We ran PBEsol on HSE06 geometries on nitrogen at the oxygen position adjacent to fluorine at the oxygen position (N_O–F_O) in cubic yttrium oxide (charge state +1, total spin 1/2, approximate point group C1) and found that its total fluorine spin population is 0.00 electrons, its total nitrogen spin population is 0.78 electrons, its total oxygen spin population is 0.20 electrons and its total yttrium spin population is 0.03 electrons. When nitrogen at the oxygen position adjacent to fluorine at the oxygen position (N_O–F_O) in hafnon (hafnium silicate) (spin-1/2 center with charge +1, near-Cs symmetry) is calculated with DD-PBE0 on HSE06 geometries, the total fluorine spin population is 0.00 electrons, the total hafnium spin population is -0.01 electrons, the total nitrogen spin population is 0.87 electrons, the total oxygen spin population is 0.13 electrons and the total silicon spin population is 0.01 electrons. We ran HSE06 on interstitial fluorine adjacent to fluorine at the oxygen position (Fᵢ–F_O) in baddeleyite (zirconia) (q = -1, S = 1/2, 3-fold coordinated O site with a mean Zr–O distance of 2.09 Å, approximate C1 symmetry) and found that its total fluorine spin population is 0.03 electrons, its total oxygen spin population is 0.23 electrons and its total zirconium spin population is 0.73 electrons. When titanium at the hafnium position adjacent to fluorine at the oxygen position (Ti_Hf–F_O) in ferroelectric orthorhombic hafnium oxide (q = 0, S = 1/2, 3-fold coordinated O site with a mean Hf–O distance of 2.10 Å, approximate C1 symmetry) is calculated with PBEsol on HSE06 geometries (remark: the electron may be partly the host's own), the total fluorine spin population is 0.02 electrons, the total hafnium spin population is 0.04 electrons, the total oxygen spin population is 0.09 electrons and the total titanium spin population is 0.85 electrons. When manganese at the gallium position adjacent to fluorine at the nitrogen position (Mn_Ga–F_N) in wurtzite gallium nitride (q = +2, S = 2, approx. Cs point group) is calculated with r2SCAN on HSE06 geometries, the total fluorine spin population is 0.06 electrons, the total gallium spin population is 0.10 electrons, the total manganese spin population is 3.78 electrons and the total nitrogen spin population is 0.06 electrons.